First-principles data

Q: What does DFT (r2SCAN) give for Mo5As4 [I4/m, #87]?
A: The shear modulus of elasticity is 90.5 GPa, the Young modulus is 229 GPa, the Poisson ratio (ν) is 0.26, the ρ is 8.49 g/cm^3, the hydrostatic bulk modulus is 161 GPa and the universal elastic anisotropy (A_U) is 0.57.

Task: estimate the DFT (r2SCAN) result for MgAg3ZnGa [P21/m, #11].
Answer: electric field gradient (EFG) V_zz at magnesium nuclei -0.58 ×10²¹ V/m², Mg-site field-gradient asymmetry parameter 0.33, size of the Mg NMR quadrupolar coupling C_Q 2.81 MHz, Mg NQR frequency ν_NQR (highest line) 0.824 MHz, electric field gradient (EFG) V_zz at zinc nuclei -1.88 ×10²¹ V/m² and Zn-site field-gradient asymmetry parameter 0.77

Q: What does DFT (r2SCAN) give for Ba3Pt2Au3 [Cmcm]?
A: The CIELAB lightness L* is 68, the CIELAB red-green coordinate a* is 1, the CIELAB yellow-blue coordinate b* is -1 and the metric chroma C*_ab is 1.

Q: What does hybrid DFT (HSE06) give for Ca2AcUO6 [R3, #146]?
A: The computed band-gap energy is 3.99 eV.

Task: estimate the DFT (r2SCAN) result for lanthanum digermanide [Cmmm, #65].
Answer: ε″ (interband, 3 eV) 15 and ε″ (interband, 5 eV) 7.9

Q: What does r2SCAN+rVV10 give for MnAu2(CN)8·8H2O [P-1, #2]?
A: The 2p-projected electron count per O site in the occupied bands is 5.0, the barycentre of the filled part of the O 2p band referenced to the valence band edge E_v is -5.43 eV, the 2p-projected electron count per N site in the occupied bands is 3.5, the barycentre of the filled part of the N 2p band referenced to the valence band edge E_v is -4.63 eV, the 1s-projected electron count per H site in the occupied bands is 0.4 and the barycentre of the filled part of the H 1s band referenced to the valence band edge E_v is -8.55 eV.

Task: estimate the DFT (r2SCAN) result for Cr3Fe [Cmmm].
Answer: average Bader volume of Cr 12.9 Å³ and average Bader volume of Fe 13.1 Å³

Task: estimate the r2SCAN+rVV10 result for LaCu3Te3 [R-3, #148].
Answer: hole effective mass in the ab plane 0.36 mₑ and hole eff. mass (c direction) 0.79 mₑ

Task: estimate the DFT (r2SCAN) result for Yb2Cu2Al [Immm].
Answer: atomic volume 19.7 Å^3/atom

Task: estimate the r2SCAN+rVV10 result for Zn2AsAt [I-42d, #122].
Answer: average net Bader charge per Zn atom 0.58 e, average net Bader charge per As atom -0.76 e and average net Bader charge per At atom -0.40 e

Q: What does hybrid DFT (HSE06) give for PaI4F [I4/m, #87]?
A: The computed minimum direct energy gap is 2.46 eV, the computed electronic band gap E_g with SOC included is 2.08 eV and the computed direct band gap with SOC is 2.21 eV.

Q: What does DFT (r2SCAN) give for Zr4RhIr2 [R-3m]?
A: The atomic volume is 19.6 Å^3/atom.